| Crystal | System | Method | Remark | Result |
|---|---|---|---|---|
| α-cristobalite SiO2(101) with 4.9 single silanols per nm² | O atom (in C6H20HfN3O3Sn; bonded to H and Sn; accepting an H bond from O) of the adsorbed product of the step Sn-O-H* + Hf(NMe2)4 → Sn-O-Hf(NMe2)3* + HNMe2 (earlier: SnCl4 binds at O-H and loses Cl as HCl, then H2O replaces the grafted group's Cl with OH, releasing HCl (three times)), coverage 0.61 per nm² | r²SCAN ΔSCF on r²SCAN+rVV10 geometries | its lab check passed, but had no case like this; the product may have lower forms | E_B(O 1s) (adsorbate-free surface E_vac = 0, calibrated to one experimental line) 537.70 eV; O 1s CLS relative to the substrate component -0.27 eV; O 1s CLS in the initial-state approximation, relative to the substrate peak 0.01 eV; O 1s core-level shift from the substrate line (final-state part only) -0.28 eV |
| Si0.5Ge0.5(100)-(2×1) slab whose dimer atoms each carry one H | O atom (in C5H11O2; bonded to C, and to Si of the surface) of reacted tBuCOOH (turned into C5H11O2 (with H from the slab, on Si)), coverage 0.82 per nm² | r²SCAN ΔSCF on r²SCAN+rVV10 geometries | one random arrangement of the alloy; other products may be lower | E_B(O 1s) (adsorbate-free surface E_vac = 0, calibrated to one experimental line) 536.26 eV |
| fully oxygen-covered TiN(111), with the O adatoms extending the N sublattice and a third of them carrying H | surface O atom (bonded to 3 Ti; level with the adsorbate-free surface's top heavy atom) beside reacted N2O (split into N2 (with no bond to the surface) and O (on Ti)), coverage 1.08 per nm² | RPBE ΔSCF on r²SCAN+rVV10 geometries | its lab check passed, but had no case like this; an idealized termination; other products may be lower | O 1s binding energy (referenced to the Fermi level, calibrated to one measured line) 530.22 eV |
| Mo(110)/m-HfO2(010)/Mo(110) stack with 5.6 extra O atoms per nm² | O atom (bonded to 4 Hf at 2.12 to 2.31 Å; 4.3 Å into the monoclinic HfO2(010) from the electrode's outer plane) in a stack | PBEsol ΔSCF on r²SCAN geometries | atoms' shifts narrowly missed their lab check; one small model of the interface; the oxide's binding energies are probably too high | O 1s binding energy relative to the Fermi level, calibrated to one measured line 531.49 eV |
| clean m-HfO2(-111) | surface O atom (bonded to 2 Hf, and to Si of the adsorbate; 0.1 Å above the adsorbate-free surface's top heavy atom) beside reacted SiH4 (split into SiH3 (on O) and H (on Hf)), coverage 0.76 per nm² | HSE06 ΔSCF on r²SCAN+rVV10 geometries | its lab check passed, but had no case like this; other products may be lower | E_B(O 1s) (adsorbate-free surface E_vac = 0, calibrated to one experimental line) 535.88 eV; O 1s CLS relative to the substrate component 0.40 eV |
| hydroxyl-covered wurtzite-type ZnO(0001) bearing 5.6 bridge-bonded OH groups per square nanometer | surface O atom (bonded to H and Zn, and to Ga of the adsorbate; donating an H bond to O; 0.4 Å above the adsorbate-free surface's top heavy atom) beside the adsorbed product of the step O-H* + GaMe3 → O-GaMe2* + CH4, coverage 0.92 per nm² | PBEsol ΔSCF on r²SCAN+rVV10 geometries | its lab check passed, but had no case like this; the slab has an unscreened polarization field; the slab's own field lowers the top's lines by roughly 0.2 eV against the substrate's; the product may have lower forms | E_B(O 1s) (adsorbate-free surface E_vac = 0, calibrated to one experimental line) 534.49 eV; O 1s CLS relative to the substrate component 0.96 eV |
| hydroxyl-covered (0001) face of alpha-Al2O3 bearing 15.3 bridged OH groups per square nanometre | O atom (bonded to W) of intact adsorbed WOF4, coverage 0.73 per nm² | PBEsol ΔSCF on r²SCAN+rVV10 geometries | its lab check passed, but had no case like this; less sure, as electrons probably drifted into a level that the hole pulls down | E_B(O 1s) (adsorbate-free surface E_vac = 0, calibrated to one experimental line) 536.63 eV; O 1s CLS relative to the substrate component 2.29 eV |
| Si(100)-(2×1):F with F–Si–Si–F dimers | O atom (in OH; bonded to H, and to Si of the surface; donating an H bond to O) of reacted H2O2 (split into 2 × OH (on Si)), coverage 0.85 per nm² | HSE06 ΔSCF on r²SCAN+rVV10 geometries | other products may be lower | E_B(O 1s) (adsorbate-free surface E_vac = 0, calibrated to one experimental line) 537.84 eV |
| Mo(110)-(2×1)-O (θ = 1/2, 3-fold hollow sites) | O atom (in C5MoO5; bonded to C, and to Mo of the surface; O-C 1.25 Å, O-surface Mo 2.17 Å) of reacted Mo(CO)6 (split into C5MoO5 (on Mo and O) and CO (on Mo)), coverage 0.89 per nm² | PBEsol ΔSCF on r²SCAN+rVV10 geometries | its lab check passed, but had no case like this; other products may be lower | O 1s binding energy (referenced to the Fermi level, calibrated to one measured line) 531.09 eV |
| bare amorphous InGaZnO4 | O atom (bonded to C; one of 5 alike) of intact adsorbed Mo(CO)6, coverage 0.86 per nm² | PBEsol ΔSCF on r²SCAN+rVV10 geometries | its lab check passed, but had no case like this; one small patch, and a learned potential made the glass | E_B(O 1s) (adsorbate-free surface E_vac = 0, calibrated to one experimental line) 539.55 eV; O 1s CLS relative to the substrate component 3.47 eV |
| bare Cu(111) | O atom (bonded to 3 Cu of the surface) of the adsorbed product of the step RuO4 → RuO3* + O*, coverage 1.14 per nm² | PBEsol ΔSCF on r²SCAN+rVV10 geometries | its lab check passed, but had no case like this; the product may have lower forms | O 1s binding energy (referenced to the Fermi level, calibrated to one measured line) 529.06 eV |
| amorphous HfO2 between TaN(001) electrodes with 4.8 more O per nm² | O atom (bonded to 1 Ta at 1.97 Å and 2 Hf at 2.02 to 2.32 Å; 2.1 Å into the amorphous HfO2 from the electrode's outer plane) in a stack | r²SCAN ΔSCF | atoms' shifts narrowly missed their lab check; one small model of the interface; the stack has a lower, rebuilt form; the oxide's binding energies are probably too high | O 1s binding energy relative to the Fermi level, calibrated to one measured line 530.61 eV |
| bare monoclinic ZrO2(-111) | surface O atom (bonded to 2 Zr, and to Hf of the adsorbate; 0.1 Å above the adsorbate-free surface's top heavy atom) beside the adsorbed product of the step HfCl4 → HfCl3* + Cl*, coverage 0.75 per nm² | PBEsol ΔSCF on r²SCAN+rVV10 geometries | its lab check passed, but had no case like this; the product may have lower forms | E_B(O 1s) (adsorbate-free surface E_vac = 0, calibrated to one experimental line) 535.55 eV; O 1s CLS relative to the substrate component 0.21 eV |
| W(110) (clean surface) | O atom (in C5O5W; bonded to C, and to W of the surface) of reacted W(CO)6 (split into C5O5W (on W) and CO (on W)), coverage 0.88 per nm² | PBEsol ΔSCF on r²SCAN+rVV10 geometries | its lab check passed, but had no case like this; other products may be lower | O 1s binding energy (referenced to the Fermi level, calibrated to one measured line) 531.03 eV |
| (0001) face of ruthenium with 25% of its hcp hollows filled by oxygen in a 2×2 superstructure | O atom (bonded to O, and to Ru of the surface) of intact adsorbed O3, coverage 0.99 per nm² | RPBE ΔSCF on r²SCAN+rVV10 geometries | at best metastable, as a reacted form is lower | O 1s binding energy (referenced to the Fermi level, calibrated to one measured line) 530.92 eV |
| bare NiSi(010), in the setting Pnma, whose b is the shortest axis | O atom (bonded to N, and to Si of the surface) of intact adsorbed Co(CO)3(NO), coverage 0.89 per nm² | r²SCAN ΔSCF on r²SCAN+rVV10 geometries | its lab check passed, but had no case like this; the thin slab distorts; the surface is metastable, as it has a lower form; partly dissociated, with a bond stretched by over 18%; a bond of the surface opens | O 1s binding energy (referenced to the Fermi level, calibrated to one measured line) 531.11 eV |
| hydroxylated anatase TiO2(001) slab with 4.7 terminally bound OH per nm² of surface | surface O atom (bonded to Ti; accepting an H bond from N, accepting an H bond from O; 0.2 Å below the adsorbate-free surface's top heavy atom) beside reacted SiMe2(NMe2)2 (turned into C6H19N2Si (with H from the slab, with no bond to the surface)), coverage 0.78 per nm² | PBEsol ΔSCF on r²SCAN+rVV10 geometries | its lab check passed, but had no case like this; the real surface's full reconstruction is left out; other products may be lower | E_B(O 1s) (adsorbate-free surface E_vac = 0, calibrated to one experimental line) 535.34 eV; O 1s CLS relative to the substrate component -0.34 eV |
| gaseous trifluoroacetylacetone (enol) (Htfac) | O atom (bonded to H and C; donating an H bond to O), isolated molecule | HSE06 ΔSCF on r²SCAN+rVV10 geometries | - | E_B(O 1s) (E_vac = 0, calibrated to one experimental line) 539.58 eV; ΔBE(O 1s) vs. gas-phase H2O (reference O bonded to 2 H) -0.32 eV |
| bare MgO(100) | surface O atom (bonded to 5 Mg, and to O of the adsorbate; 0.1 Å below the adsorbate-free surface's top heavy atom) beside adsorbed atomic O, coverage 0.71 per nm² | PBEsol ΔSCF on r²SCAN+rVV10 geometries | less sure, as electrons probably drifted into a level that the hole pulls down | E_B(O 1s) (adsorbate-free surface E_vac = 0, calibrated to one experimental line) 536.41 eV; O 1s CLS relative to the substrate component 2.37 eV |
| gaseous ethanol (EtOH) | O atom (bonded to H and C), isolated molecule | HSE06 ΔSCF on r²SCAN+rVV10 geometries | - | E_B(O 1s) (E_vac = 0, calibrated to one experimental line) 538.76 eV; ΔBE(O 1s) vs. gas-phase H2O (reference O bonded to 2 H) -1.14 eV |
| gaseous tetraethoxozirconium (Zr(OEt)4) | O atom (bonded to C and Zr; one of 4 alike), isolated molecule | HSE06 ΔSCF on r²SCAN+rVV10 geometries | its lab check passed, but lacked some of these elements | E_B(O 1s) (E_vac = 0, calibrated to one experimental line) 536.49 eV; ΔBE(O 1s) vs. gas-phase H2O (reference O bonded to 2 H) -3.41 eV |
| amorphous Si2N2O with 1.7 NH2, 3.4 OH and 3.4 NH per nm² | O atom (in C5HF6O2, which has no bond to the surface; bonded to C; accepting an H bond from O; one of 2 alike) of reacted hexafluoroacetylacetone (enol) (split into C5HF6O2 (with no bond to the surface) and H (on N)), coverage 0.85 per nm² | PBEsol ΔSCF on r²SCAN+rVV10 geometries | its lab check passed, but had no case like this; one small patch, and a learned potential made the glass; the surface is metastable, as it has a lower form; other products may be lower | E_B(O 1s) (adsorbate-free surface E_vac = 0, calibrated to one experimental line) 535.97 eV; O 1s CLS relative to the substrate component -0.37 eV |
| Ir(111) (clean surface) | O atom (in C6H5CoO; bonded to C) of the adsorbed product of the step CoCp(CO)2 → Co(C5H5)(CO)* + CO*, coverage 0.98 per nm² | RPBE ΔSCF on r²SCAN+rVV10 geometries | its lab check passed, but had no case like this; the product may have lower forms | O 1s binding energy (referenced to the Fermi level, calibrated to one measured line) 530.92 eV |
| gaseous tetramethoxysilane (Si(OMe)4) | O atom (bonded to C and Si; one of 4 alike), isolated molecule | PBEsol ΔSCF on r²SCAN+rVV10 geometries | - | E_B(O 1s) (E_vac = 0, calibrated to one experimental line) 538.11 eV; ΔBE(O 1s) vs. gas-phase H2O (reference O bonded to 2 H) -1.79 eV |
| bare CoSi2(111), ending in a Si-Co-Si trilayer | O atom (bonded to C, and to Si of the surface) of intact adsorbed Mo(CO)6, coverage 0.91 per nm² | r²SCAN ΔSCF on r²SCAN+rVV10 geometries | its lab check passed, but had no case like this; at best metastable, as a reacted form is lower | O 1s binding energy (referenced to the Fermi level, calibrated to one measured line) 532.01 eV |